First-principles data

ordered Mg<sub>0.5</sub>Cd<sub>0.5</sub>Te [P-4m2, no. 115], +2.4% biaxial strain parallel to (001) by PET-OMAD-S+D3(BJ) (machine-learned potential) → average volume per atom 32.8 Å3/atom
ordered AlP<sub>0.5</sub>Sb<sub>0.5</sub> [R3m, no. 160], -4.5% biaxial strain parallel to (10-10) by CAM-B3LYP → calculated electronic band gap 3.19 eV